Q: What does DFT (r2SCAN) give for AgAuF7 (space group Pnma)?
A: The average QTAIM atomic volume of Ag is 14.4 Å³, the average QTAIM atomic volume of Au is 11.5 Å³ and the average QTAIM atomic volume of F is 15.1 Å³.

Q: What does DFT (r2SCAN) give for Ba2MgGa4Al3 (space group P-4m2)?
A: The average QTAIM atomic volume of Ba is 26.8 Å³, the average QTAIM atomic volume of Mg is 7.9 Å³, the average QTAIM atomic volume of Ga is 30.1 Å³ and the average QTAIM atomic volume of Al is 17.3 Å³.

Q: What does DFT (r2SCAN) give for Sr2Ag7In12 (space group P-6)?
A: The average QTAIM atomic volume of Sr is 21.1 Å³, the average QTAIM atomic volume of Ag is 23.9 Å³ and the average QTAIM atomic volume of In is 24.2 Å³.

Task: estimate the DFT (r2SCAN) result for K3Tl3CdF8 (space group R-3m).
Answer: average QTAIM atomic volume of K 19.4 Å³, average QTAIM atomic volume of Tl 29.3 Å³, average QTAIM atomic volume of Cd 14.4 Å³ and average QTAIM atomic volume of F 16.3 Å³

Q: What does r2SCAN+rVV10 give for Ba2CeInSe5 (space group Cmc2_1)?
A: The average QTAIM atomic volume of Ba is 27.3 Å³, the average QTAIM atomic volume of Ce is 21.3 Å³, the average QTAIM atomic volume of In is 20.2 Å³ and the average QTAIM atomic volume of Se is 35.9 Å³.

Q: What does DFT (r2SCAN) give for TaIrCuGa (space group F-43m)?
A: The average QTAIM atomic volume of Ta is 13.1 Å³, the average QTAIM atomic volume of Ir is 20.9 Å³, the average QTAIM atomic volume of Cu is 11.9 Å³ and the average QTAIM atomic volume of Ga is 12.4 Å³.

Task: estimate the r2SCAN+rVV10 result for C6H7K2NO9S (space group P-1).
Answer: average QTAIM atomic volume of K 19.2 Å³, average QTAIM atomic volume of C 9.7 Å³, average QTAIM atomic volume of O 17.1 Å³, average QTAIM atomic volume of N 7.2 Å³, average QTAIM atomic volume of H 4.0 Å³ and average QTAIM atomic volume of S 3.8 Å³

Task: estimate the DFT (r2SCAN) result for Cs2AgZn(SCN)5 (space group Pmn2_1).
Answer: average QTAIM atomic volume of Cs 39.6 Å³, average QTAIM atomic volume of Ag 22.1 Å³, average QTAIM atomic volume of Zn 11.0 Å³, average QTAIM atomic volume of C 11.5 Å³, average QTAIM atomic volume of N 20.4 Å³ and average QTAIM atomic volume of S 30.8 Å³